Computed values

Q: What does PBEsol give for the band of the O-H stretch of hydrogen-bonded OH bonded to Si (3 modes per cell) at the reacting site after the step O-H* + HfCl4 → O-HfCl3* + HCl on α-quartz SiO2(0001) with 9.7 geminal SiOH/nm² (computational cell 1.4 nm² in area) (remark: such values missed their lab check in r2SCAN+rVV10; the product may have lower forms)?
A: The harmonic wavenumber (intensity-weighted mean) is 3066 cm-1.

Task: estimate the HSE06 at r2SCAN's lattice result for the (Y_{Hf} + H_{i}) complex in ferroelectric orthorhombic HfO2 (charge +1, C1 symmetry, local vibrational mode: the highest of 2, mainly a stretch of O-H).
Answer: harmonic wavenumber 3673 cm-1

Q: What does PBEsol give for the band of the twist of SiH2 bonded to two Ge (one mode per cell) at the reacting site before the step SiH2* → SiH* + H* (bridging neighbouring atoms of two dimers in one row (Ge and Ge)) on otherwise clean Si(001)-2×1 whose top layer is Ge (computational cell 2.4 nm² in area)?
A: The harmonic wavenumber is 534 cm-1.